First-principles data

Task: estimate the DD-PBE0 on HSE06 geometries result for sulfur on a lattice site neighboring indium on a lattice site in Si (S = 1/2 center, net charge 0, symmetry ~C3v) (remark: probably depends on the cell's size).
Answer: summed spin population Σρ(In) 0.02 electrons, summed spin population Σρ(S) 0.04 electrons and summed spin population Σρ(Si) 0.94 electrons

Q: What does r2SCAN on HSE06 geometries give for a phosphorus antisite on the indium site in InP (indium phosphide) (S = 1/2 center, net charge +1, symmetry ~C3v) (remark: its structure isn't quite that of the measured centre)?
A: The summed spin population Σρ(In) is 0.12 electrons and the summed spin population Σρ(P) is 0.88 electrons.

Task: estimate the PBEsol on HSE06 geometries result for indium incorporated on the tin sublattice neighboring indium incorporated on the tin sublattice in tetragonal rutile SnO2 (defect charge 0, total spin 1, approximate point group Cs) (remark: not a gapped ground state in this method).
Answer: summed spin population Σρ(In) -0.01 electrons, summed spin population Σρ(O) 2.05 electrons and summed spin population Σρ(Sn) -0.04 electrons

Task: estimate the DD-PBE0 on HSE06 geometries result for zinc incorporated on the indium sublattice neighboring magnesium incorporated on the indium sublattice in bixbyite In2O3 (space group Ia-3, #206) (charge state -1, total spin 1/2, In sites with CN = 6 (avg. In–O 2.18 Å) and CN = 6 (avg. 2.19 Å), point group ≈ C1) (remark: this charge is never the stable one).
Answer: summed spin population Σρ(In) -0.02 electrons, summed spin population Σρ(Mg) -0.01 electrons, summed spin population Σρ(O) 1.02 electrons and summed spin population Σρ(Zn) 0.00 electrons